DFT results

- low-k organosilicate glass (SiCOH) with a 1:3 CH3:Si ratio (Si$_{30}$C$_{10}$O$_{55}$H$_{30}$ supercell), one H2 molecule: r2SCAN+rVV10 (remark: not checked against measurements; the glass is a bond-switching model) dissolution energy at the most favourable site (referenced to the free gas, negative for binding, 5-cell median) -0.11 eV, median of the minimum-energy-site solution energies of 5 cells (ZPVE included, free gas as reference, negative means bound) -0.06 eV